First-principles data

| Crystal | Symmetry | Functional | Result |
|---|---|---|---|
| K2PaSbO6 | P4/mmm | DFT-r2SCAN | electric field gradient Vzz at Sb 14.4 ×10²¹ V/m²; (Vxx − Vyy)/Vzz at the Sb site 0.00; magnitude of the Sb quadrupole coupling constant 189 MHz; highest pure quadrupole resonance frequency of antimony 56.8 MHz |
| rhombohedral Sr6La2Al5Ta3O24 | R-3m, #166 | DFT-r2SCAN | electric field gradient Vzz at La -1.52 ×10²¹ V/m²; (Vxx − Vyy)/Vzz at the La site 0.00; magnitude of the La quadrupole coupling constant 7.57 MHz; highest pure quadrupole resonance frequency of lanthanum 1.62 MHz |
| tetragonal SrCaPd5Ge2 | P4/mmm, #123 | DFT-r2SCAN | electric field gradient Vzz at Sr -0.61 ×10²¹ V/m²; (Vxx − Vyy)/Vzz at the Sr site 0.00; magnitude of the Sr quadrupole coupling constant 4.48 MHz; highest pure quadrupole resonance frequency of strontium 0.746 MHz; electric field gradient Vzz at Ca -2.08 ×10²¹ V/m²; (Vxx − Vyy)/Vzz at the Ca site 0.00 |
| hexagonal LaPt2In3 | P6/mmm, #191 | DFT-r2SCAN | electric field gradient Vzz at La 10.2 ×10²¹ V/m²; (Vxx − Vyy)/Vzz at the La site 0.00; magnitude of the La quadrupole coupling constant 50.7 MHz; highest pure quadrupole resonance frequency of lanthanum 10.9 MHz; electric field gradient Vzz at In -11.3 ×10²¹ V/m²; (Vxx − Vyy)/Vzz at the In site 0.23 |
| rhombohedral CsLi2CeCl6 | R-3, #148 | r2SCAN+U | electric field gradient Vzz at Cs -8.73 ×10²¹ V/m²; (Vxx − Vyy)/Vzz at the Cs site 0.00; magnitude of the Cs quadrupole coupling constant 0.724 MHz; highest pure quadrupole resonance frequency of cesium 0.155 MHz; electric field gradient Vzz at Li 0.005 ×10²¹ V/m²; (Vxx − Vyy)/Vzz at the Li site 0.00 |
| rhombohedral GeSe | R-3m, #166 | r2SCAN+rVV10 | electric field gradient Vzz at Ge -5.98 ×10²¹ V/m²; (Vxx − Vyy)/Vzz at the Ge site 0.00; magnitude of the Ge quadrupole coupling constant 28.3 MHz; highest pure quadrupole resonance frequency of germanium 4.72 MHz; electric field gradient Vzz at Se -9.17 ×10²¹ V/m²; (Vxx − Vyy)/Vzz at the Se site 0.00 |
| YPd6O8 | Fm-3m | DFT-r2SCAN | electric field gradient Vzz at Y 0.00 ×10²¹ V/m²; electric field gradient Vzz at O -9.59 ×10²¹ V/m²; (Vxx − Vyy)/Vzz at the O site 0.00; magnitude of the O quadrupole coupling constant 5.93 MHz; highest pure quadrupole resonance frequency of oxygen 1.78 MHz |
| tetragonal Fr4TcO5 | I4, #79 | DFT-r2SCAN | electric field gradient Vzz at Fr -32.9 ×10²¹ V/m²; (Vxx − Vyy)/Vzz at the Fr site 0.68; electric field gradient Vzz at Tc 32.4 ×10²¹ V/m²; (Vxx − Vyy)/Vzz at the Tc site 0.00; magnitude of the Tc quadrupole coupling constant 101 MHz; highest pure quadrupole resonance frequency of technetium 16.8 MHz |
| monoclinic RbFeCrF6 | C2, #5 | r2SCAN+U | electric field gradient Vzz at Cr 0.69 ×10²¹ V/m²; (Vxx − Vyy)/Vzz at the Cr site 0.33; magnitude of the Cr quadrupole coupling constant 2.52 MHz; highest pure quadrupole resonance frequency of chromium 1.28 MHz |
| triclinic CuWO4 | - | DFT-r2SCAN | electric field gradient Vzz at Cu -16.1 ×10²¹ V/m²; (Vxx − Vyy)/Vzz at the Cu site 0.07; magnitude of the Cu quadrupole coupling constant 85.6 MHz; highest pure quadrupole resonance frequency of copper 42.8 MHz; electric field gradient Vzz at W 21.1 ×10²¹ V/m²; (Vxx − Vyy)/Vzz at the W site 0.38 |
| monoclinic Ca2Ag2In | C2/c, #15 | DFT-r2SCAN | electric field gradient Vzz at Ca 0.75 ×10²¹ V/m²; (Vxx − Vyy)/Vzz at the Ca site 0.37; magnitude of the Ca quadrupole coupling constant 0.735 MHz; highest pure quadrupole resonance frequency of calcium 0.155 MHz; electric field gradient Vzz at Ag 12.8 ×10²¹ V/m²; (Vxx − Vyy)/Vzz at the Ag site 0.09 |
| tetragonal Ra2PoO4 | I4/mmm, #139 | DFT-r2SCAN | electric field gradient Vzz at Ra -16.8 ×10²¹ V/m²; (Vxx − Vyy)/Vzz at the Ra site 0.00; electric field gradient Vzz at Po -17.7 ×10²¹ V/m²; (Vxx − Vyy)/Vzz at the Po site 0.00 |
| monoclinic Na3Ag2SbO6 | C2/m, #12 | DFT-r2SCAN | electric field gradient Vzz at Ag 6.24 ×10²¹ V/m²; (Vxx − Vyy)/Vzz at the Ag site 0.91; electric field gradient Vzz at Sb 8.70 ×10²¹ V/m²; (Vxx − Vyy)/Vzz at the Sb site 0.19; magnitude of the Sb quadrupole coupling constant 114 MHz; highest pure quadrupole resonance frequency of antimony 34.0 MHz |
| monoclinic C4H10N2O10Zn | C2/c, #15 | r2SCAN+rVV10 | electric field gradient Vzz at N 0.81 ×10²¹ V/m²; (Vxx − Vyy)/Vzz at the N site 0.13; magnitude of the N quadrupole coupling constant 0.399 MHz; highest pure quadrupole resonance frequency of nitrogen 0.312 MHz; electric field gradient Vzz at Zn 3.01 ×10²¹ V/m²; (Vxx − Vyy)/Vzz at the Zn site 0.96 |
| orthorhombic MgRhGa2 | Cmcm, #63 | DFT-r2SCAN | electric field gradient Vzz at Mg -2.14 ×10²¹ V/m²; (Vxx − Vyy)/Vzz at the Mg site 0.51; magnitude of the Mg quadrupole coupling constant 10.3 MHz; highest pure quadrupole resonance frequency of magnesium 2.96 MHz; electric field gradient Vzz at Rh 5.30 ×10²¹ V/m²; (Vxx − Vyy)/Vzz at the Rh site 0.78 |
| tetragonal Mn2Fe3Ge | I4_1/amd, #141 | DFT-r2SCAN | electric field gradient Vzz at Mn -2.72 ×10²¹ V/m²; (Vxx − Vyy)/Vzz at the Mn site 0.09; magnitude of the Mn quadrupole coupling constant 21.7 MHz; highest pure quadrupole resonance frequency of manganese 6.50 MHz; electric field gradient Vzz at Ge 0.58 ×10²¹ V/m²; (Vxx − Vyy)/Vzz at the Ge site 0.00 |